LAK on r2SCAN geometries gives the F-43m SiGe host with antimony incorporated at 3.12% of the germanium lattice positions (7.3×10²⁰ cm⁻³) (atomically ordered alloy, neutral dopants on a regular lattice, r2SCAN cell of the dopant-free crystal, SOC off) (remark: not checked against measurements) a CBM-referenced L-valley energy of the dopant-free host of 0.451 eV and a change from undoped to doped in the band-edge-referenced energy of the L conduction valley of 0.012 eV.